Simulation summary

θ-TaN(0001) terminated by a full layer of NH at the next N sites, (dimethylamino)trimethylsilane adsorbed, cell footprint 0.89 nm² by rev-vdW-DF2//r2SCAN+rVV10 (remark: not checked against measurements; a structure isn't fully relaxed; its electronic state is in doubt) → adsorption energy of the intact molecule, negative when bound -0.58 eV
Ru(0001), with a full layer of H in fcc hollows, reaction Hf(MeCp)2Me(OMe) → Hf(MeCp)2(OMe)* + Me* (Hf(MeCp)2Me(OMe) = methoxo(methyl)bis(methylcyclopentadienyl)hafnium), 1.01 nm² cell by optB88-vdW//r2SCAN+rVV10 (remark: r2SCAN+rVV10 missed its lab check on barriers; crowded by its periodic images; from a constrained structure, not a true saddle) → barrier height measured from the adsorbed state 0.91 eV
amorphous SiO2 with 4.1 OH per nm², reaction O-H* + GaMe3 → O-GaMe2* + CH4 (GaMe3 = trimethylgallium) at a full inhibitor layer of (dimethylamino)trimethylsilane (bound by SiMe3(NMe2) + H* → SiC3H9* + C2H7N; 2.8 per nm²), less one molecule per cell,, 1.45 nm² cell by HSE06-D3(BJ)//r2SCAN+rVV10 (remark: not checked against measurements; one patch of a glass that a learned potential made; the slab has a lower form) → apparent activation energy relative to the separated reactants 0.33 eV, barrier height measured from the adsorbed state 0.96 eV, ETS(inhibited) − ETS(uninhibited), each at its best site 0.70 eV, adsorbed-product state energy with respect to the isolated reactants -1.63 eV, overall reaction energy, separated reactants to separated products -1.41 eV
(2×1) oxygen-covered Mo(110) surface (½ ML in threefold sites), reaction MoO2Cl2 → MoOCl2* + O*, cell footprint 1.12 nm² by optB88-vdW//r2SCAN+rVV10 (remark: r2SCAN+rVV10 missed its lab check on barriers; a higher saddle may lie on the way) → apparent activation energy relative to the separated reactants -1.88 eV
Cu2O(100) with 5.6 bridging OH per nm² (a model of copper's native oxide), carrying the product of O-H* + Ru(acac)2(CO)2 → O-Ru(acac)(CO)2* + Hacac, reaction Ru(acac)(CO)2* + H2 → RuH(CO)2* + Hacac, cell footprint 1.43 nm² by optB88-vdW//r2SCAN+rVV10 (remark: not checked against measurements; the precursor's own reaction is doubtful; the reference surface relaxed to a lower form; the surface rearranged as it relaxed) → adsorbed-product state energy with respect to the isolated reactants -0.70 eV, overall reaction energy, separated reactants to separated products 0.91 eV, E(separated products) − E(separated reactants), with the surface annealed 0.79 eV, gaseous product desorption energy 1.61 eV
amorphous HfO2 with 6.7 OH per 100 Å² of surface, reaction HfCl4 → HfCl3* + Cl* at a full inhibitor layer of benzotriazole (bound by benzotriazole + OH* → C6H4N3* + H2O; 4.2 per nm²), less one molecule per cell,, 1.19 nm² surface unit cell, gas-phase pressure of 10 Pa by transition-state theory on ωB97M-V//r2SCAN+rVV10 (remark: not checked against measurements; from a constrained structure, not a true saddle; one patch of a glass that a learned potential made; other bonds change too; the top may be a constrained point on the way into the layer; with estimated vibrations) → log10 of the reverse rate constant in s⁻¹ at 250 °C 1.8
amorphous InGaZnO4 with 6.9 OH per 100 Å² of surface, reaction Ru(dmbd)(CO)3 → Ru(dmbd)(CO)2* + CO (Ru(dmbd)(CO)3 = tricarbonyl(2,3-dimethylbutadiene)ruthenium), cell footprint 1.16 nm² by rev-vdW-DF2//r2SCAN+rVV10 (remark: r2SCAN+rVV10 missed its lab check on barriers; one patch of a glass that a learned potential made; the slab has a lower form) → barrier height measured from the adsorbed state 1.44 eV, apparent activation energy relative to the separated reactants 0.71 eV
bare amorphous Al2O3, reaction [C6H6N]* + HfCl4 → Cl* + [C6H6N]HfCl3 at a full inhibitor layer of aniline (bound by aniline → C6H6N* + H*; 2.7 per nm²), 1.11 nm² cell, gas at 10 Pa by transition-state theory on r2SCAN+rVV10 (remark: not checked against measurements; from a constrained structure, not a true saddle; one patch of a glass that a learned potential made; the products lie above the transition state; with estimated vibrations) → Arrhenius parameter Ea for the rate constant from the adsorbed state at 250 °C 0.71 eV, log₁₀ of the Arrhenius prefactor for the surface reaction starting from the adsorbed state, in s⁻¹, at 250 °C 13.1, base-10 logarithm of the unimolecular rate constant from the adsorbed state in s⁻¹ at 250 °C 6.3, log10 of the reactive sticking probability at 250 °C -1.6
amorphous RuO2 film on Ru(0001) bearing 3.8 OH/nm² (model of the native oxide on Ru), reaction O-H* + Ru(tmm)(CO)3 → O-Ru(CO)3(tmm·H)* (Ru(tmm)(CO)3 = tricarbonyl(trimethylenemethane)ruthenium) at a full inhibitor layer of pyridine (bound by pyridine → pyridine*; 1.9 per nm²), 1.57 nm² surface unit cell, gas-phase pressure of 10 Pa by transition-state theory on rev-vdW-DF2//r2SCAN+rVV10 (remark: not checked against measurements; its electronic state is in doubt; one patch of a glass that a learned potential made; the reference layer relaxed to a lower form; with estimated vibrations) → base-10 logarithm of the unimolecular rate constant from the adsorbed state in s⁻¹ at 250 °C -1.7
amorphous MoO3 with 4.1 OH per nm² (a model of molybdenum's native oxide), carrying the product of O-H* + Mo(NMe2)4 → O-Mo(NMe2)3* + HNMe2, reaction Mo(NMe2)3* + H2 → MoH(NMe2)2* + HNMe2, cell footprint 1.46 nm² by optB88-vdW//r2SCAN+rVV10 (remark: not checked against measurements; a spin crossing wasn't calculated; includes a rearrangement of the surface; its electronic state is in doubt; one patch of a glass that a learned potential made; the precursor's own reaction is doubtful) → barrier height measured from the adsorbed state 1.05 eV
clean tungsten-terminated WC(0001), reaction [C4H12NSi]* + Hf(NMe2)4 → NMe2* + [C4H12NSi]Hf(NMe2)3* (Hf(NMe2)4 = tetrakis(dimethylamido)hafnium) at a full inhibitor layer of (dimethylamino)trimethylsilane (bound by SiMe3(NMe2) → SiC4H12N* + CH3*; 1.1 per nm²), cell footprint 0.88 nm² by r2SCAN+rVV10 (remark: not checked against measurements; from a constrained structure, not a true saddle) → apparent activation energy relative to the separated reactants 2.39 eV, barrier height measured from the adsorbed state 3.41 eV
wurtzite CoO(0001) with 5.7 bridging OH per nm² (a model of cobalt's native oxide), carrying the product of O-H* + Mo(NtBu)2(NMe2)2 → O-Mo(NtBu)2(NMe2)* + HNMe2, reaction Mo(NtBu)2(NMe2)* + H2 → MoH(NtBu)2* + HNMe2, cell footprint 1.40 nm² by r2SCAN+rVV10 (remark: the reference surface relaxed to a lower form) → length of the new Mo-H bond in the product 1.72 angstrom
amorphous Si3N4 with 4.3 NH2 and 4.3 NH per nm², carrying the product of Ru(PhEt)(Et-chd) → Ru(PhEt)* + Et-chd, reaction Ru(PhEt)* + H2 → Ru(PhEt)(H2) (which leaves the surface, with the co-reactant's H-H bond parted), cell footprint 1.16 nm² by ωB97M-V//r2SCAN+rVV10 (remark: not checked against measurements; its edge-sharing tetrahedra may be unusually reactive; one patch of a glass that a learned potential made; the precursor's own reaction is doubtful; the reference surface relaxed to a lower form; the slab has a lower form; the surface rearranged as it relaxed) → adsorbed-product state energy with respect to the isolated reactants -0.23 eV
pristine C54-TiSi2(001), reaction C2H3O2* + H2 → AcOH + H* at a full inhibitor layer of acetic acid (bound by AcOH → C2H3O2* + H*; 3.2 per nm²), 1.57 nm² surface unit cell, gas-phase pressure of 10 Pa by transition-state theory on rev-vdW-DF2//r2SCAN+rVV10 (remark: r2SCAN+rVV10 missed its lab check on layers' densities and losses; other bonds change too; the slab has a lower form) → −kB d ln k_des/d(1/T) of the gaseous product at 250 °C 0.75 eV, log10(k_des/s⁻¹) of the gaseous product at 250 °C 10.6
bare W(110) slab, reaction TaCl5 → TaCl4* + Cl* at a full inhibitor layer of butanethiol (bound by BuSH → C4H9S* + ½ H2; 6.1 per nm²), 1.48 nm² surface unit cell, gas-phase pressure of 10 Pa by transition-state theory on r2SCAN+rVV10 (remark: not checked against measurements; a higher saddle may lie on the way; an unconfirmed saddle; the inhibitors move aside, over an unknown barrier; with estimated vibrations) → log₁₀ of the Arrhenius prefactor for the surface reaction starting from the adsorbed state, in s⁻¹, at 400 °C 12.1, base-10 logarithm of the unimolecular rate constant from the adsorbed state in s⁻¹ at 400 °C -9.4
clean TiN(100) surface, reaction [C6H5N]H* + MoO2(acac)2 → [C6H5N]MoO(OH)(acac)2* (MoO2(acac)2 = bis(acetylacetonato)dioxomolybdenum) at a full inhibitor layer of aniline (bound by aniline → C6H6N* + ½ H2; 4.5 per nm²), 1.78 nm² surface unit cell, gas-phase pressure of 10 Pa by transition-state theory on r2SCAN+rVV10 (remark: not checked against measurements; from a constrained structure, not a true saddle; its electronic state is in doubt; with estimated vibrations) → log₁₀ of the Arrhenius prefactor for the surface reaction starting from the adsorbed state, in s⁻¹, at 250 °C 9.0, base-10 logarithm of the unimolecular rate constant from the adsorbed state in s⁻¹ at 250 °C -34.6